Computed values

Task: estimate the transition-state theory on r²SCAN+rVV10 result for the reaction Si-N + H2 → Si-H + H-N of one molecule with one Si-N bond in amorphous SiCN:H dielectric whose H atomic fraction is 39% (represented by Si₃₆N₂₂C₂₈H₅₄) (attack on Si with 2 N and 2 C neighbours at one 1.75 Å bond selected for a low-lying transition state, the departing N having 1 H and 2 Si neighbours at 108° and 115° to the bond) (remark: not checked against measurements; the glass is a bond-switching model; may be several orders of magnitude too high; the highest of 2 saddles; the attacked bond doesn't fully break; no tunnelling or back reaction).
Answer: base-10 logarithm of the unimolecular rate constant in s⁻¹ for reaction of the pre-reactive complex at 25 °C -19.0 and log₁₀ k_eff (effective rate per bond in s⁻¹, equilibrium with 1 bar gas, 25 °C) -21.2

Task: estimate the r²SCAN molecular dynamics result for the recoil ejection of Br from the surface of clean Si(100)-p(2×2) (buckled dimers) + 3.4 HBr/nm² (single trajectory, topmost Br bonded to 1 surface Si atom and given 5.01 eV of kinetic energy along the outward normal, 1.18 nm² supercell, T = 0 K).
Answer: magnetization integrated over the atomic spheres of the Br at 16.19 fs 0.00 μ_B, magnetization integrated over the atomic spheres of the Br at 33.79 fs 0.00 μ_B, magnetization integrated over the atomic spheres of the Br at 53.59 fs 0.00 μ_B, magnetization integrated over the atomic spheres of the Br at 77.79 fs 0.00 μ_B and magnetization integrated over the atomic spheres of the Br at 110.79 fs 0.44 μ_B

Q: What does r²SCAN+rVV10 give for wurtzite AlN with Ca on 12.5% of the cation sites and compensating vacancies on 4.17% of the N sites (stress-free, one quasi-random Al42Ca6N46 cell)?
A: The crystallographic density is 3.187 g cm⁻³, the effective IR-active phonon frequency for E ⊥ c is 578 cm-1 and the effective polar phonon frequency (∥ c) is 518 cm-1.

Task: estimate the rev-vdW-DF2 result for a single gallium atom substituted into the molybdenum lattice 4.6 Å beneath the (100) face (remark: this method missed its lab check on pure metals; run without spin, though it may be magnetic).
Answer: substitution energy of Ga for Mo (Ga referenced to gas-phase GaH₃ minus 3/2 H₂, Mo to solid Mo) -1.19 eV

Q: What does DD-PBE0 on HSE06 geometries give for F on O's site next to a vacancy of Ga in beta-Ga2O3 [C2/m] (charge -1, spin 1/2, on the Ga site with 4 O at a mean 1.84 Å and the O site with 3 Ga at a mean 1.91 Å, about Cs symmetry, nucleus: Ga with 6 O at 1.96 to 2.04 Å, part of the defect, 3.71 Å from the atom with the most spin)?
A: The ⁶⁹Ga nuclear quadrupole coupling eQV_zz/h is 21.0 MHz and the local spin population from Voronoi analysis is 0.000 electrons.

Q: What does r²SCAN+rVV10 give for the band of the scissor of NH2 bonded to Si (6 modes per cell) on β-Si₃N₄(10-10) surface terminated with 4.5 NH₂ and 4.5 NH per nm² (1.3 nm² supercell) (remark: such values missed their lab check in r2SCAN+rVV10)?
A: The intensity-weighted average harmonic wavenumber is 1581 cm-1 and the harmonic band position after H → D exchange is 1179 cm-1.

Task: estimate the ωB97M-V//r²SCAN+rVV10 result for ZrBr₄ adsorbed on the α-cristobalite SiO₂ (101) surface (4.9 single silanols nm⁻²) (undissociated, 0.61 molecules/nm²) (remark: the same calculation in r2SCAN+rVV10 missed its lab check).
Answer: electronic adsorption energy ΔE_ads, exothermic negative -1.23 eV

Q: What does DD-r²SCAN + one-dimensional multiphonon theory with HSE06 coupling give for Taᵢ in m-hafnium dioxide (net spin moment: 0 μB for charge +1, 1 μB for charge 0) (remark: a lower electronic state was found; the carrier changes its orbital on the way; from an extrapolated curve; near or past the s-wave limit, so it only shows fast capture; such values missed their lab check badly, and real capture can be far faster)?
A: The electron capture cross-section σ_n at 300 K via direct multiphonon emission, defect charge q = +1 before capture is 3.4e-13 cm².

Q: What does r²SCAN on r²SCAN+rVV10 geometries give for a C atom (in CO; bonded to O, and to 3 Ru of the surface) of reacted RuCpEt(CO)2 (split into C8H10ORu (on Ru) and CO (on Ru)) on bare Ru(0001) (coverage 0.99 per nm²) (remark: other products may be lower)?
A: The net Bader charge of the carbon atom in the ground state is 0.58 e, the Bader charge on core-ionised C, counting the hole's positive charge is -0.10 e and the number of electrons gained by the adsorbate on core-hole formation from Bader analysis, which overestimates the charge transfer is 1.16.

Task: estimate the ωB97M-V//ωB97X-D3(BJ) result for the gas-phase dissociation HfH(NMe2)3 → Hf(NMe2)3 + H (remark: not checked against measurements).
Answer: energy required to break the bond at T = 0 K 3.64 eV

Q: What does binary-encounter-Bethe (BEB) theory on Hartree-Fock orbitals with an ωB97M-V threshold give for gaseous CoHF (name: fluorohydridocobalt) (remark: not checked against measurements; Hartree-Fock's electronic state may differ from DFT's)?
A: The total EI cross section (12 eV) is 0.0511 Å², the total EI cross section (15 eV) is 0.390 Å², the total EI cross section (20 eV) is 1.23 Å², the total EI cross section (30 eV) is 2.58 Å², the total EI cross section (50 eV) is 3.80 Å² and the total EI cross section (70 eV) is 4.24 Å².

Q: What does r²SCAN-D4//ωB97X-D3(BJ) give for the reaction HfF₃(OH)(g) + e⁻ → HfF₃(g) + OH⁻(g) (remark: not checked against measurements)?
A: The thermodynamic threshold (T = 0 K) is 4.04 eV.

Q: What does RPBE ΔSCF on r²SCAN+rVV10 geometries give for an F atom (in CF; bonded to C) of reacted CF2 (split into CF (on Al) and F (on Al)) on clean Al(111) surface (adsorbed at an areal density of 0.91/nm²) (remark: its lab check passed, but had no case like this; other products may be lower)?
A: The fluorine 1s electron binding energy below the Fermi level after calibration against a single experimental peak is 685.12 eV.

Q: What does ωB97X-D3(BJ) give for the gas-phase reaction Hf(MeCp)2(CH3)2 + HOSiH2OSiH2OH → Hf(OSiH2OSiH2OH)(MeCp)(CH3)2 + MeCpH (second reactant: a molecular model of a pair of neighbouring silanols; surface modeled: silica; MeCpH: 1-methylcyclopentadiene) (remark: the new group bends back onto the metal, which a surface may not allow)?
A: The entropy of reaction at 298 K and 1 bar is 5.4 J/(mol K) and the zero-point energy difference (products minus reactants) is -4.7 kJ/mol.

Q: What does LAK + Landauer transport give for Sc substituting for Al at the Σ11 (113)[1-10] symmetric tilt grain boundary in L12 Al3Sc (segregant areal density 1.81 nm^-2) (remark: the same calculation in r2SCAN missed its lab check on pure metals' clean boundaries; may not be converged)?
A: The solute contribution to the specific grain boundary resistance is -0.11 fΩ m², the specific resistance is 1.66 fΩ m², the mean reflection coefficient for electrons is 48.7 % and the area-normalised Landauer conductance, G/A is 0.2928 ×10¹⁵ S/m².

Q: What does r²SCAN+rVV10 with HSE06 band edges give for Asᵢ in 2H-molybdenum(IV) selenide (remark: a lower state may be missing)?
A: The charge-state transition level (2+/-) referenced to the VBM is 0.40 eV and the charge-state transition level (2+/-) under the CBM is 1.00 eV.

Task: estimate the DFT (r2SCAN) result for a C3≡Si• dangling bond near the SiO₂/4H-SiC(11-20) interface (0.8 Å into the 4H-SiC from interface 2, total charge +1, reaction: Si-H → bare Si + H in a nearby bond) (remark: one path at one site in one model; the same calculation in HSE06 missed its lab check).
Answer: energy of the transition state relative to the neutral passivated site alone and a hole at the valence edge of 4H-SiC 2.63 eV and energy of the final state relative to the neutral passivated site alone and a hole at the valence edge of 4H-SiC 2.29 eV

Q: What does ωB97X-D3(BJ) give for gaseous Ni(C2H4)⁻ (doublet, anion of: (ethylene)nickel) (remark: more diffuse functions might bind the anion more)?
A: The ZPE is 1.409 eV, the lowest harmonic vibrational frequency is 453 cm-1 and the maximum harmonic vibrational wavenumber is 3152 cm-1.

Task: estimate the a mean-field microkinetic model on r²SCAN+rVV10//rev-vdW-DF2 (worse than guessing on published processes) result for thermally activated (plasma-free) ALD of RhAl on RhAl(110) exposing both Al and Rh, exposures in the order Rh(CH₂CHCH₂)₃, AlCl₃, H₂ (doses: 10 Pa for 2 s then 100 Pa for 10 s then 100 Pa for 10 s, with 5 s purges) (remark: this model missed its lab check; the model has no sink for the precursor's carbon, so any that stays limits growth; self-limited growth).
Answer: net Al gain per ALD cycle at a substrate temperature of 300 °C 1.1 atoms/nm², net Rh gain per ALD cycle at a substrate temperature of 300 °C 1.5 atoms/nm², net Al gain per ALD cycle at a substrate temperature of 400 °C 1.3 atoms/nm² and net Rh gain per ALD cycle at a substrate temperature of 400 °C 1.3 atoms/nm²

Task: estimate the detailed balance with unit sticking on rev-vdW-DF2 result for CH₃C(CH₂)OH adsorbed on Ru/Si-terminated CsCl-type RuSi(110) (remark: this method missed its lab check on binding energies).
Answer: log10(k_d/s⁻¹) for desorption at 200 °C 7.8, log10(k_d/s⁻¹) for desorption at 300 °C 9.3 and log10(k_d/s⁻¹) for desorption at 400 °C 10.4

Q: What does HSE06 on r²SCAN geometries give for an O atom (bonded to 1 In, 1 Ga and 1 Zn; 1.90 Å from the defect) at interstitial H (charge -1; as a hydroxyl; nearest metals Zn at 2.4 Å, Zn at 2.5 Å, Zn at 2.6 Å, In at 3.1 Å and Ga at 3.3 Å) in underdense amorphous InGaZnO₄ of density 5.24 g/cm³ (remark: such values missed their lab check; a learned potential made the glass; metals trap two of the electrons, and in HSE06 such forms are almost never as stable as charge +1; includes a lasting rearrangement of the glass)?
A: The ¹⁷O QCC (C_Q) is -3.71 MHz.

Q: What does DFT (r2SCAN) give for an In atom (bonded to 4 O; 3.56 Å from the defect) at interstitial H (charge +1; as a hydroxyl; nearest metals Ga at 2.4 Å, Zn at 2.5 Å, Ga at 3.2 Å, In at 3.3 Å and In at 3.6 Å) in amorphous In-Ga-Zn oxide (In:Ga:Zn = 1:1:2) (remark: such values missed their lab check, which had only other elements; a learned potential made the glass)?
A: The ¹¹⁵In C_Q is 140 MHz and the EFG asymmetry parameter η is 0.32.

Q: What does hybrid DFT (HSE06) give for wurtzite AlN with 12.5% In and 12.5% Gd on the cation sublattice (no applied stress, one SQS realization with cell contents Al₃₆In₆Gd₆N₄₈)?
A: The longitudinal acoustic velocity along c (open circuit) is 8.16 km s⁻¹.

Task: estimate the rev-vdW-DF2 result for Al₃Ta(110)-Al surface carrying an atomic O adlayer (1.4 nm² surface supercell) (remark: the surface itself rearranges; lies above a mixture of thinner and denser layers in rev-vdW-DF2; may be far too high, as forms that rebuild the surface were set aside).
Answer: φ (coverage 17.2 nm⁻²) 4.64 eV and mean Bader partial charge summed over each adsorbate, at 17.2 adsorbates per square nanometer -1.64 e